formula  space group  case  method  remark  result
non-crystalline In–Ga–Zn oxide with [In]:[Ga]:[Zn] = 4:1:1  -  O atom (bonded to 3 In and 1 Ga at 1.96 to 2.27 Å), defect-free quenched configuration #3  DFT (r2SCAN)  such values missed their lab check; a learned potential made the glass  quadrupole coupling C_Q of ¹⁷O 2.09 MHz; field-gradient asymmetry η 0.31
amorphous Si2N2O with 1.7 NH2, 3.4 OH and 3.4 NH per nm²  -  HfCl4 adsorbed on a full inhibitor layer of (dimethylamino)trimethylsilane (bound by SiMe3(NMe2) + H* → SiC3H9* + C2H7N; 2.5 per nm²), 1.18 nm² cell, gas at 10 Pa  transition-state theory on HSE06-D3(BJ)//r2SCAN+rVV10  not checked against measurements; one patch of a glass that a learned potential made; the slab has a lower form; with estimated vibrations  log10 of the equilibrium fractional coverage by the intact molecule, ignoring reactions (250 °C) -8.3
isolated neutral Al–Re diatomic system  -  lowest-lying state found, classical elastic scattering, repulsive part of the interaction, Al initially at rest, vs. Re lab kinetic energy  scalar-relativistic r2SCAN  not checked against measurements  nuclear stopping cross section (at 790 eV) 679 eV Å²; nuclear stopping cross section (at 2370 eV) 1240 eV Å²; nuclear stopping cross section (at 7901 eV) 2120 eV Å²; nuclear stopping cross section (at 23704 eV) 3230 eV Å²
gas-phase reaction MoOF4 + Si(OH)(OSiH3)3 → MoO(OH)F3 + SiF(OSiH3)3  -  second reactant: a molecular model of a lone silanol; surface modeled: silica  PBE0-D3(BJ)//ωB97X-D3(BJ)  not checked against measurements  activation enthalpy at 298 K (from separated reactants, singlet path) 13.7 kJ/mol
rutile-type TiO₂ with 2 Al on the Ti sublattice and 2 Cl on the O sublattice per 8-formula-unit cell  -  most stable ordering identified (Cm), optimized at zero stress, undistorted rutile axes labeled so that a ≤ b  DFT (LDA)  the same calculation in PBEsol on the r2SCAN+rVV10 structure missed its lab check  optical permittivity along a 5.42; optical permittivity along b 5.42; optical permittivity along c 6.61
corundum (aluminum oxide)  -  complex of gallium replacing aluminum and an oxygen interstitial (Ga_Al–Oᵢ), charge -2, atom: Ga with 7 O at 1.89 to 2.33 Å, part of the defect  DFT (r2SCAN)  -  Bader charge of Ga (ground state) 1.98 e
substitutional chlorine impurity (Cl_O) in an amorphous oxide of In and Zn in the atomic ratio 2:1  -  O site, pre-defect bonds 2.07/2.10 Å to Zn and 2.17/2.32 Å to In, EF = EC, vs. ½Cl₂ and ½O₂  hybrid DFT (HSE06)  a learned potential made the glass; not checked against measurements; one site in one model  formation energy (charge +1) 0.46 eV
non-crystalline In–Ga–Zn oxide with [In]:[Ga]:[Zn] = 5:1:6  -  O atom (bonded to 2 In and 2 Zn; 3.79 Å from the defect) at interstitial H (charge -1; as a hydroxyl; nearest metals Zn at 2.4 Å, Zn at 2.5 Å, In at 2.7 Å, Zn at 2.9 Å and Zn at 3.3 Å)  DFT (r2SCAN)  not checked against measurements; a learned potential made the glass; it may ionize in a larger cell; metals trap two of the electrons, and in HSE06 such forms are almost never as stable as charge +1; without the cell's charged background, about 0.2 eV higher per unit of positive charge; with the core hole its sign may differ  initial-state O 1s binding-energy shift (relative to its element's mean in the defect-free film) -0.01 eV; initial-state O 1s binding-energy shift (relative to the same atom without the defect) -0.03 eV
fcc Cu(111) / δ-Ni2Si(010) junction  -  bottom-to-top order, 20:3 surface-cell match, maximum strain 2.3%, 1° twist between close-packed rows of successive crystals  DFT (r2SCAN)  an idealized interface  net Bader charge per area of the lower Cu -0.3 e/nm²; net Bader charge per area of the upper Ni2Si 0.3 e/nm²
bilayer heterojunction with a MoS₂ top layer and a polar CuGaP₂Se₆ bottom layer  -  2x2 on 1x1, misfit strain in the polar layer, its P away from MoS₂, Cu-free side at the interface  rev-vdW-DF2 with spin-orbit coupling  not checked against measurements  valence band maximum relative to the vacuum above (at Γ in the supercell's folded zone) -5.864 eV; share of the valence band maximum on layer 1 from the bottom 100 %; share of the valence band maximum on layer 2 from the bottom 0.00 %; conduction band minimum relative to the vacuum above (at Γ in the supercell's folded zone) -5.035 eV; share of the conduction band minimum on layer 1 from the bottom 95 %; share of the conduction band minimum on layer 2 from the bottom 5 %
gas-phase ligand exchange between SiF₄ and Al(CH₃)₂Cl to form SiClF₃ and Al(CH₃)₂F  -  -  CCSD(T)//ωB97X-D3(BJ)  not checked against measurements  transition-state enthalpy at 298 K (relative to the separated reactants, singlet path, step 1 of 2) 29.9 kJ/mol
4H-SiC  P63mc  Ga on Si's site, on the hexagonal site of Si, net spin 1 μB at charge 0 and 0 μB at charge -1  DD-r2SCAN  from an extrapolated curve; such values missed their lab check  relaxation energy (charge 0, from the geometry of charge -1) 0.21 eV; Huang Rhys factor (charge 0, from the geometry of charge -1) 3.6
amorphous InGaZnO4 of low density (5.53 g/cm³)  -  In atom (bonded to 5 O; 3.87 Å from the defect) at an O vacancy (charge 0; the missing O was bonded to 2 In and 1 Ga; nearest metals In at 1.5 Å, In at 2.0 Å, Ga at 2.9 Å, Ga at 3.2 Å and In at 3.2 Å)  DFT (r2SCAN)  such values missed their lab check, which had only other elements; a learned potential made the glass  quadrupole coupling C_Q of ¹¹⁵In -229 MHz; field-gradient asymmetry η 0.60
gaseous B(SH)2  -  name: bis(sulfanyl)boron  binary-encounter-Bethe (BEB) theory on Hartree-Fock orbitals with an ωB97M-V threshold  not checked against measurements  peak total electron-impact ionization cross section 9.80 Å²; electron energy at the peak of the ionization cross section 62 eV
rutile titania  -  vacancy on the oxygen sublattice (VO), charge 0, spin 1, about C1 symmetry, nucleus: O with 3 Ti at 1.87 to 2.03 Å, 2.03 Å from the atom with the most spin, the lower in isotropic coupling's size of 2 such  hybrid DFT (HSE06)  the sign means little, as η is near 1  quadrupole coupling eQVzz/h of ¹⁷O -1.26 MHz; field-gradient asymmetry η 0.91
polar orthorhombic (Pca21) ZrO2 with Ti on 9.38% of the cation sites  -  stress-free, one quasi-random Zr29Ti3O64 cell, uniform polarization reversal with the polar and spacer layers swapping roles  r2SCAN+rVV10  this method missed its lab check; another path to the same state is lower; real films switch at far lower fields  intrinsic coercive field from the path's steepest slope (forward) 11.5 MV/cm; intrinsic coercive field from the path's steepest slope (backward) 11.5 MV/cm
(411) twin boundary in rutile SnO2  -  -  DFT (r2SCAN)  not checked against measurements  work of cleaving the perfect crystal on the boundary's planes 3.44 J/m²
(B, Y)-codoped w-AlN with B on 12.5% and Y on 12.5% of cation sites  -  zero external stress, random alloy modelled by one Al₃₆B₆Y₆N₄₈ SQS  r2SCAN+rVV10  not checked against measurements  lattice constant a 3.163 Å; lattice constant c 4.990 Å
non-crystalline In–Ga–Zn oxide with [In]:[Ga]:[Zn] = 2:2:1  -  In atom (neighbours O at 2.13, 2.13, 2.14 and 2.22 Å; H at 1.75 Å; nearest metal In at 3.31 Å; 1.75 Å from the defect) at interstitial H (charge -1; as H on metal; nearest metals In at 1.8 Å, Ga at 2.7 Å, In at 2.9 Å, Ga at 3.3 Å and Ga at 3.7 Å)  DFT (r2SCAN)  such values missed their lab check, which had only other elements; a learned potential made the glass; usually not the lowest form at this charge; includes a lasting rearrangement of the glass  quadrupole coupling C_Q of ¹¹⁵In -300 MHz; field-gradient asymmetry η 0.69
perovskite SrTiO3 with 3 Y for Sr and 3 Al for Ti in 8 formula units  -  one quasi-random cell, stress-free, space group P1, pseudocubic axes a ≤ b ≤ c  PBEsol on r2SCAN+rVV10 geometries  not checked against measurements  mean Born effective charge of O along a -2.77 e; mean Born effective charge of O along b -2.78 e; mean Born effective charge of O along c -2.74 e
adsorbate-free Cu (111) facet  -  C atom (bonded to H, 2 C and Ru; one of 4 alike) of intact adsorbed tricarbonyl(1,3-cyclohexadiene)ruthenium, θ = 1.14 nm⁻²  RPBE ΔSCF on r2SCAN+rVV10 geometries  its lab check passed, but had no case like this; at best metastable, as a reacted form is lower; a charge-transfer final state, so the main line may lie higher  core-level C 1s binding energy (from the Fermi level, calibrated to one measured line) 284.76 eV
Σ51 (117)[1-10] symmetric tilt grain boundary in diamond-cubic C  -  -  DFT (r2SCAN)  a lower structure may exist  radius of the largest interstitial hole, to the nearest nucleus 1.98 Å
isolated neutral Br–Bi diatomic system  -  spin-polarized (unrestricted), lowest state found  scalar-relativistic ωB97M-V  unlike r2SCAN's  net number of unpaired spins (0.4 Å apart) 2
(2×1)-reconstructed Si(100) carrying one H on every dimer atom  -  etch step (*Ge)(*Si)(*SiH)SiF + HF(g) → (*Ge)(*SiH)SiF2 + *SiH (HF breaking the Si-Si back bond; Ge in place of one of the site's Si neighbours), periodic surface cell, 1.18 nm² in area  RPBE//r2SCAN+rVV10  not checked against measurements  adsorption energy before reaction (negative if bound) -0.06 eV; reaction energy (from the separated reactants to the product) -0.38 eV
amorphous hydrogenated silicon carbide (a-SiC:H) containing 42 at.% hydrogen (Si₄₀C₄₄H₆₀ model)  -  reaction Si-C + H2O → Si-OH + H-C of one molecule with one Si-C bond, one 1.9 Å bond, chosen for its low-lying saddle point, between the attacked Si (bonded to 4 C) and the leaving C (bonded to 4 Si, at 86°, 121° and 122° to the bond)  transition-state theory on r2SCAN+rVV10  not checked against measurements; the glass is a bond-switching model; may be several orders of magnitude too high; no tunnelling or back reaction  log10 of the rate constant in s⁻¹ (once the molecule is beside the bond, 25 °C) -9.6; log10 of the rate per bond in s⁻¹ (in equilibrium with the gas at 1 bar, 25 °C) -12.4
SiO2 on Si(001) under 1.5% biaxial tension  -  Si dangling bond (backed by three Si, a model of the Pb1 centre) (charge +1; 1.4 Å into the Si from the interface; nearest its centre are Si at 0.0 Å, Si at 2.3 Å and Si at 2.3 Å) in a stack  PBEsol on HSE06 geometries  atoms' shifts narrowly missed their lab check; one small model of the interface  initial-state O 1s binding-energy shift caused by the defect (one atom 3.9 Å from the defect's centre) 0.35 eV
restructured amorphous SiO₂ bearing OH groups, of which 0.7 per nm² have been replaced with chlorine  -  periodic surface cell, 1.45 nm² in area  r2SCAN+rVV10  one patch of a glass that a learned potential made  shift of the vacuum level from the unmodified surface (against the potential deep in the slab) 0.11 eV
Au₂TiAl  No. 225  after r2SCAN structural relaxation  r2SCAN + spin-orbit coupling + Boltzmann transport with a constant relaxation time  the same calculation in r2SCAN missed its lab check on Hall coefficients for a constant mean free path; the lattice has imaginary phonons at 295 K in one or more functionals  ordinary weak-field Hall coefficient at 295 K (negative if electron-like) -3.93 ×10⁻¹⁰ m³/C
gaseous BOBr⁺  -  doublet, cation of: bromooxoboron  ωB97X-D3(BJ)  -  B-O distance 1.279 Å; B-Br distance 1.766 Å; Br-B-O angle 180 degrees
the gas-phase dissociative electron attachment e⁻ + C2HF3 → CF2=CH + F⁻  -  parent molecule: trifluoroethylene  r2SCAN-D4//ωB97X-D3(BJ)  not checked against measurements  thermochemical threshold energy at 0 K 1.70 eV
gas-phase dissociative ionization e⁻ + BMe(OH2) → BMe + H2O⁺ + 2 e⁻  -  -  ωB97M-V//ωB97X-D3(BJ)  not checked against measurements  thermochemical threshold energy at 0 K 12.65 eV
gallium(III) nitride (GaN)  -  complex of fluorine replacing nitrogen and fluorine replacing nitrogen (FN–FN), charge +2, atom: Ga with 2 N at 1.92 to 1.93 Å, 1 F at 2.03 Å and 1 Ga at 2.45 Å, 1.6 Å from the defect  DFT (r2SCAN)  -  Bader charge of Ga (ground state) 1.16 e; change in the Bader charge of Ga (from the perfect crystal) -0.45 e